amorphous MoO3 with an OH density of 4.1 nm⁻², as a model of native Mo oxide, reaction [C2H3O2]* + Hf(NMe2)4 → NMe2* + [C2H3O2]Hf(NMe2)3* (Hf(NMe2)4 = tetrakis(dimethylamido)hafnium) at a full inhibitor layer of acetic acid (bound by AcOH + OH* → C2H3O2* + H2O; 4.1 per nm²), less one molecule per cell,, A = 1.46 nm², P = 10 Pa by transition-state theory on HSE06-D3(BJ)//r2SCAN+rVV10 (remark: not checked against measurements; from a constrained structure, not a true saddle; its electronic state is in doubt; one patch of a glass that a learned potential made; the reference layer relaxed to a lower form; with estimated vibrations) → log10 of the forward rate constant from the adsorbed state (s⁻¹) at 250 °C 7.8
bare TiN(100) slab, reaction SiMe3Cl → C3H8ClSi* + H* (by C-H scission, with the H going to the surface's N; SiMe3Cl = chlorotrimethylsilane), A = 1.16 nm², P = 10 Pa by transition-state theory on optB88-vdW//r2SCAN+rVV10 (remark: r2SCAN+rVV10 missed its lab check on sticking probabilities; its electronic state is in doubt; with estimated vibrations) → log10 of the forward rate constant from the adsorbed state (s⁻¹) at 250 °C 2.0
a-Al2O3 slab with 7.2 surface OH per nm², reaction Mo(MeCp)(CO)2(NO) → Mo(MeCp)(CO)(NO)* + CO (Mo(MeCp)(CO)2(NO) = dicarbonyl(methylcyclopentadienyl)(nitrosyl)molybdenum) at a full inhibitor layer of aniline (bound by aniline + OH* → C6H6N* + H2O; 4.5 per nm²), less one molecule per cell,, A = 1.11 nm², P = 10 Pa by transition-state theory on rev-vdW-DF2//r2SCAN+rVV10 (remark: not checked against measurements; a higher saddle may lie on the way; from a constrained structure, not a true saddle; one patch of a glass that a learned potential made; the constraint may raise the top; the slab has a lower form; the true top may be higher; with estimated vibrations) → log10 of the forward rate constant from the adsorbed state (s⁻¹) at 250 °C -26.2
a-Si3N4 with 4.3 NH2/nm² and 4.3 NH/nm², reaction [C2F3O2]* + Hf(NMe2)4 → NMe2* + [C2F3O2]Hf(NMe2)3 (Hf(NMe2)4 = tetrakis(dimethylamido)hafnium) at a full inhibitor layer of CF3COOH (bound by CF3COOH + NH2* → C2O2F3* + NH3; 3.4 per nm²), A = 1.16 nm², P = 10 Pa by transition-state theory on HSE06-D3(BJ)//r2SCAN+rVV10 (remark: not checked against measurements; an unconfirmed saddle; its edge-sharing tetrahedra may be unusually reactive; one patch of a glass that a learned potential made; the slab has a lower form; with estimated vibrations) → log10 of the forward rate constant from the adsorbed state (s⁻¹) at 250 °C -18.6
a-SiO2 slab with 4.1 surface OH per nm², reaction O-H* + Mo(NMe2)4 → O-Mo(NMe2)3* + HNMe2 (Mo(NMe2)4 = tetrakis(dimethylamido)molybdenum) at a full inhibitor layer of acetic acid (bound by AcOH + OH* → C2H3O2* + H2O; 3.4 per nm²), A = 1.45 nm², P = 10 Pa by transition-state theory on optB88-vdW//r2SCAN+rVV10 (remark: not checked against measurements; from a constrained structure, not a true saddle; one patch of a glass that a learned potential made; the slab has a lower form; with estimated vibrations) → log10 of the forward rate constant from the adsorbed state (s⁻¹) at 250 °C 3.2
bare Cu(111), reaction Hf(NMe2)4 → C8H23HfN4* + H* (by C-H scission; Hf(NMe2)4 = tetrakis(dimethylamido)hafnium) at a full inhibitor layer of benzenethiol (bound by PhSH → C6H5S* + ½ H2; 5.4 per nm²), less one molecule per cell,, 1.48 nm² cell, gas at 10 Pa by transition-state theory on rev-vdW-DF2//r2SCAN+rVV10 (remark: not checked against measurements; a higher saddle may lie on the way; a surface atom is drawn up, over an unknown barrier; an unconfirmed saddle; the inhibitors move aside, over an unknown barrier; with estimated vibrations) → log10 of the forward rate constant from the adsorbed state (s⁻¹) at 250 °C -18.2
amorphous HfO2 with 6.7 OH per nm², reaction O-H* + Hf(MeCp)2Me(OMe) → O-Hf(MeCp)2(OMe)* + CH4 (Hf(MeCp)2Me(OMe) = methoxo(methyl)bis(methylcyclopentadienyl)hafnium) at a full inhibitor layer of acetic acid (bound by AcOH + OH* → C2H3O2* + H2O; 6.7 per nm²), less one molecule per cell,, 1.19 nm² cell, gas at 10 Pa by transition-state theory on rev-vdW-DF2//r2SCAN+rVV10 (remark: not checked against measurements; a lower path may exist; a spectator ligand has slipped on or left its metal; a surface atom is drawn up, over an unknown barrier; an unconfirmed saddle; one patch of a glass that a learned potential made; with estimated vibrations) → log10 of the forward rate constant from the adsorbed state (s⁻¹) at 250 °C -7.0
bare W(110), reaction [I]* + Hf(NMe2)4 → NMe2* + [I]Hf(NMe2)3 (Hf(NMe2)4 = tetrakis(dimethylamido)hafnium) at a full inhibitor layer of iodoethane (bound by EtI → C2H4* + I* + ½ H2; 2.7 per nm²), less one molecule per cell,, 1.48 nm² cell, gas at 10 Pa by transition-state theory on optB88-vdW//r2SCAN+rVV10 (remark: not checked against measurements; from a constrained structure, not a true saddle; the reference layer relaxed to a lower form; with estimated vibrations) → log10 of the forward rate constant from the adsorbed state (s⁻¹) at 250 °C 0.2
clean Ru(0001) surface, reaction Hf(NMe2)4 → Hf(NMe2)3* + NMe2* (Hf(NMe2)4 = tetrakis(dimethylamido)hafnium) at a full inhibitor layer of 1,3-dimethylimidazol-2-ylidene (bound by IMe → C5H7N2* + ½ H2; 3.8 per nm²), less one molecule per cell,, A = 1.57 nm², P = 10 Pa by transition-state theory on rev-vdW-DF2//r2SCAN+rVV10 (remark: not checked against measurements; from a constrained structure, not a true saddle; with estimated vibrations) → log10 of the forward rate constant from the adsorbed state (s⁻¹) at 250 °C -42.5
H-terminated Si0.5Ge0.5(100)-(2×1) (one H per dimer atom), reaction Ge-H* + SiH3Me → Ge-SiH2Me* + H2 (SiH3Me = methylsilane), A = 1.22 nm², P = 10 Pa by transition-state theory on HSE06-D3(BJ)//r2SCAN+rVV10 (remark: r2SCAN+rVV10 missed its lab check on sticking probabilities; one random arrangement of the alloy) → log10 of the forward rate constant from the adsorbed state (s⁻¹) at 250 °C -6.3
hydroxylated monoclinic ZrO2(-111) with 4.5 bridging OH nm⁻², reaction [C4H9S]* + HfCl4 → Cl* + [C4H9S]HfCl3 at a full inhibitor layer of butanethiol (bound by BuSH + OH* → C4H9S* + H2O; 3.0 per nm²), less one molecule per cell,, A = 1.33 nm², P = 10 Pa by transition-state theory on rev-vdW-DF2//r2SCAN+rVV10 (remark: not checked against measurements; from a constrained structure, not a true saddle; the products lie above the transition state; the top may be a constrained point on the way into the layer; with estimated vibrations) → log10 of the forward rate constant from the adsorbed state (s⁻¹) at 250 °C -2.5
bare Mo(110), reaction MoO2Cl2 → MoO2Cl2* (between the inhibitors) at a full inhibitor layer of butylamine (bound by BuNH2 → C4H10N* + ½ H2; 5.9 per nm²), less one molecule per cell,, 1.54 nm² cell, gas at 10 Pa by transition-state theory on optB88-vdW//r2SCAN+rVV10 (remark: not checked against measurements; from a constrained structure, not a true saddle; the adsorbed precursor is ionized, so this holds only at about one per cell; the inhibitors move aside, over an unknown barrier; the top may be a constrained point on the way into the layer; with estimated vibrations) → log10 of the forward rate constant from the adsorbed state (s⁻¹) at 400 °C 1.8
clean Pt(111) surface, reaction Hf(NMe2)4 → Hf(NMe2)3* + NMe2* (Hf(NMe2)4 = tetrakis(dimethylamido)hafnium) at a full inhibitor layer of 3-hexyne (bound by hexyne → C6H9* + ½ H2; 3.0 per nm²), A = 1.67 nm², P = 10 Pa by transition-state theory on optB88-vdW//r2SCAN+rVV10 (remark: not checked against measurements; from a constrained structure, not a true saddle; with estimated vibrations) → log10 of the forward rate constant from the adsorbed state (s⁻¹) at 250 °C -34.5